[r2SCAN] orthorhombic BaNi5Si3 in Cmcm: field gradient Vzz (Ba) = 10.8 ×10²¹ V/m², field gradient's asymmetry (Ba) = 0.18, quadrupole coupling size (Ba) = 61.6 MHz, highest NQR line (Ba) = 31.0 MHz
[r2SCAN] orthorhombic NaEu2O3 in Immm: site moments (Eu) = 6.34 μB